Computed values

r²SCAN gives Cr3Al2B2 (Cmmm) (-1% biaxial strain in the (001) plane) (remark: not the ground state) a volume of 10.4 Å³/atom.